| Crystal | Space group | Functional | Remark | Result |
|---|---|---|---|---|
| IrTi4Al5 | P4/mmm | HSE06 | - | volume 16 Å³/atom |
| Ta5Al | Cmmm | EAM (force field) | doubtful: it relaxed to a cell whose proportions differ from the given one's by over 8% | shear modulus (Hill average) 56.56 GPa; Young's modulus (Hill average) 151.8 GPa; Poisson's ratio (Hill average) 0.342; longitudinal speed of sound in a polycrystal 4.076 km/s; transverse speed of sound in a polycrystal 1.995 km/s; elastic Debye temperature 253.9 K |